Bi3AlO (Pm-3m)
functional: mBEEF
near-Fermi-level density of states (DOS, window half-width ≈ 0.2 eV): 0.596 states/eV per atom

MnFeZn2 (I4/mmm, tetragonal), external pressure of 3 GPa
functional: OFR2
near-Fermi-level density of states (DOS, window half-width ≈ 0.2 eV): 0.627 states/eV per atom
Fermi-surface average of v_F: 4.220 10⁵ m/s
electron spin polarization in an energy window around E_F: -44.57 %
max. atomic spin moment m_s: 3.214 Bohr magnetons